Within DFT-PBE, SrTiTe3 [P63/mmc] is found to have a V/N of 31.1 Å³/atom.